Simulation summary

Calculations on wurtzite AlN with Gd on 8.33% of the cation sites (stress-free, one quasi-random Al44Gd4N48 cell) with r2SCAN+rVV10 yield an effective coordination number of Al of 4.0, a mean bond length of Al of 1.900 Å, an effective coordination number of Gd of 4.1, a mean bond length of Gd of 2.219 Å, an effective coordination number of N of 3.8 and a mean bond length of N of 1.907 Å.
Calculations on wurtzite AlN with Zr on 18.8% of the cation sites and compensating vacancies on 6.25% of the cation sites (stress-free, one quasi-random Al36Zr9N48 cell) with r2SCAN+rVV10 yield an effective coordination number of Al of 4.0, a mean bond length of Al of 1.897 Å, an effective coordination number of Zr of 4.1, a mean bond length of Zr of 2.083 Å, an effective coordination number of N of 3.6 and a mean bond length of N of 1.919 Å.
With r2SCAN+rVV10, we obtain for wurtzite Al0.83Sc0.17N with Gd on 12.5% of the cation sites (stress-free, one quasi-random Al34Sc8Gd6N48 cell) an effective coordination number of Al of 3.9, a mean bond length of Al of 1.912 Å, an effective coordination number of Gd of 4.1, a mean bond length of Gd of 2.236 Å, an effective coordination number of Sc of 3.9 and a mean bond length of Sc of 2.081 Å.
Calculations on B-doped layered hexagonal Al0.67Sc0.33N (12.5% of cation sites, layers held flat) (fully relaxed, single Al26Sc16B6N48 SQS) with r2SCAN+rVV10 yield an effective coordination number of Al of 4.0, a mean bond length of Al of 1.932 Å, an effective coordination number of Sc of 4.5, a mean bond length of Sc of 2.106 Å, an effective coordination number of B of 2.2 and a mean bond length of B of 1.422 Å.
Calculations on wurtzite-type AlN with calcium substituted on 8.33% and silicon on 8.33% of the cation sites ((0001) film, +3% epitaxial strain, one Al40Ca4Si4N48 SQS supercell) with r2SCAN+rVV10 yield an effective coordination number of Al of 3.9, a mean bond length of Al of 1.917 Å, an effective coordination number of Ca of 4.1, a mean bond length of Ca of 2.256 Å, an effective coordination number of Si of 3.9 and a mean bond length of Si of 1.804 Å.
Calculations on rock-salt AlN co-doped with 25 at.% Mg and 25 at.% Zr (cation basis) (fully relaxed, single Al24Mg12Zr12N48 SQS) with r2SCAN+rVV10 yield an effective coordination number of Al of 5.6, a mean bond length of Al of 2.076 Å, an effective coordination number of Zr of 5.8, a mean bond length of Zr of 2.172 Å, an effective coordination number of Mg of 5.8 and a mean bond length of Mg of 2.189 Å.
With r2SCAN+rVV10, we obtain for wurtzite Al0.75Sc0.25N with La on 8.33% of the cation sites ((0001) film at -1% biaxial strain, one quasi-random Al32Sc12La4N48 cell) an effective coordination number of Al of 4.0, a mean bond length of Al of 1.905 Å, an effective coordination number of La of 4.0, a mean bond length of La of 2.314 Å, an effective coordination number of Sc of 3.9 and a mean bond length of Sc of 2.084 Å.
With r2SCAN+rVV10, we obtain for layered hexagonal AlN co-doped with 4.17 cat% Ca and 2.08 cat% V, held flat (fully relaxed, single Al45Ca2VN48 SQS) an effective coordination number of Al of 4.6, a mean bond length of Al of 1.950 Å, an effective coordination number of Ca of 5.0, a mean bond length of Ca of 2.199 Å, an effective coordination number of V of 4.4 and a mean bond length of V of 1.883 Å.
Calculations on zinc-blende-type AlN alloyed with Y at a cation fraction of 50% (fully relaxed, single Al24Y24N48 SQS) with r2SCAN+rVV10 yield an effective coordination number of Al of 4.0, a mean bond length of Al of 1.936 Å, an effective coordination number of Y of 4.0, a mean bond length of Y of 2.240 Å, an effective coordination number of N of 3.3 and a mean bond length of N of 2.023 Å.
Calculations on wurtzite AlN with 16.7% Lu on the cation sublattice ((0001) film, +2% epitaxial strain, one Al40Lu8N48 SQS supercell) with r2SCAN+rVV10 yield an effective coordination number of Al of 4.0, a mean bond length of Al of 1.920 Å, an effective coordination number of Lu of 4.1, a mean bond length of Lu of 2.174 Å, an effective coordination number of N of 3.8 and a mean bond length of N of 1.940 Å.
Calculations on Pca2₁ Hf0.5Zr0.5O2 with 6.25% Al on cation sites, compensated by vacancies on 1.56% of O sites ((111) film, +1% epitaxial strain, one Hf15Zr15Al2O63 SQS supercell) with r2SCAN+rVV10 yield an effective coordination number of Al of 5.1, a mean bond length of Al of 1.914 Å, an effective coordination number of Hf of 6.5, a mean bond length of Hf of 2.128 Å, an effective coordination number of Zr of 6.5 and a mean bond length of Zr of 2.138 Å.
With r2SCAN+rVV10, we obtain for t-phase (P42/nmc) Hf0.5Zr0.5O2 with Al and Ge dopants on 6.25% and 3.12% of the cation sites and compensating vacancies on 1.56% of the O sublattice (fully relaxed, single Zr15Hf14Al2GeO63 SQS) (remark: the tetragonal cell is distorted, and is tetragonal only on average) an effective coordination number of Al of 4.1, a mean bond length of Al of 1.799 Å, an effective coordination number of Hf of 6.5, a mean bond length of Hf of 2.128 Å, an effective coordination number of Zr of 6.6 and a mean bond length of Zr of 2.144 Å.
Calculations on wurtzite AlN with 16.7% Sc on the cation sublattice, the Sc atoms occupying only every other basal plane (relaxed lattice, Al40Sc8N48 simulation cell) with r2SCAN+rVV10 yield an effective coordination number of Al of 4.0, a mean bond length of Al of 1.901 Å, an effective coordination number of Sc of 4.0, a mean bond length of Sc of 2.050 Å, an effective coordination number of N of 3.9 and a mean bond length of N of 1.917 Å.
With r2SCAN+rVV10, we obtain for zinc blende AlN with Sc on 37.5% of the cation sites (stress-free, one quasi-random Al30Sc18N48 cell) an effective coordination number of Al of 4.0, a mean bond length of Al of 1.913 Å, an effective coordination number of Sc of 4.0, a mean bond length of Sc of 2.075 Å, an effective coordination number of N of 3.8 and a mean bond length of N of 1.957 Å.
Calculations on magnesium and vanadium co-doped zinc blende AlN, 4.17 at.% Mg and 2.08 at.% V on the cation sublattice (fully relaxed, single Al45Mg2VN48 SQS) with r2SCAN+rVV10 yield an effective coordination number of Al of 4.0, a mean bond length of Al of 1.890 Å, an effective coordination number of V of 4.0, a mean bond length of V of 1.820 Å, an effective coordination number of Mg of 4.0 and a mean bond length of Mg of 2.028 Å.
Calculations on wurtzite-type AlN with zinc substituted on 16.7% and hafnium on 16.7% of the cation sites ((0001) film, -1% epitaxial strain, one Al32Zn8Hf8N48 SQS supercell) with r2SCAN+rVV10 yield an effective coordination number of Al of 3.9, a mean bond length of Al of 1.890 Å, an effective coordination number of Zn of 3.9, a mean bond length of Zn of 2.026 Å, an effective coordination number of Hf of 4.0 and a mean bond length of Hf of 2.035 Å.